[the study of doping limits (r2SCAN+rVV10, against HSE06's band edges)] IrSbTe (P213): n-type doping limit (E_CBM − EF) = -0.24 eV, VBM-referenced Fermi energy at the hole-doping limit = 0.20 eV
[the study of doping limits (r2SCAN, against HSE06's band edges)] BeCdSi2As4 (I-4): n-type doping limit (E_CBM − EF) = 0.52 eV, VBM-referenced Fermi energy at the hole-doping limit = 0.10 eV